Computed values

Compound, Space group, Case, Method, Remark, Result
Cu6GeZn5, "P2/m, No. 10", "neutral Cu vacancy (VCu) (next to 4 Cu, 2 Ge and 6 Zn), 24-atom supercell, referenced to the pure elements", r2SCAN+SOC, doubtful: it includes the strain energy of another functional's geometry, formation energy 0.4 eV
Ba3Sr3Mg2, Immm, -, PBEsol, without LO-TO splitting, highest zone-center phonon frequency 162 cm⁻¹
N2TaY, "R-3m, No. 166", -, OFR2, -, density of states within about 0.4 eV of the Fermi level 0.333 states/eV per atom
CN2Nb2Zr, "P-3m1, No. 164", "(10-10) facet, film 10.9 angstroms in thickness", r2SCAN+SOC, -, density of states within about 0.2 eV of the Fermi level 0.327 states/eV per atom
HfO8Si2Sn, "Cmmm, No. 65", "neutral Hf on the Sn site (HfSn), 48-atom supercell, referenced to the pure elements", r²SCAN, doubtful: it includes the strain energy of another functional's geometry, formation energy -5.8 eV
6R-Se2Ta, -, "Cl dopant on a Se site (ClSe) (site 2 of 4), substitution level 1/16", HSE06+D3(BJ), -, substitution energy -0.7 eV
Cd2MgSSe2, "P3m1, No. 156", "(11-20) facet, film 9.7 angstroms in thickness", HSE06, -, computed smallest direct gap 0.819 eV
Ge2LaLi, "Pnma, No. 62", -, r2SCAN+rVV10+SOC, -, density of states within about 0.4 eV of the Fermi level 0.256 states/eV per atom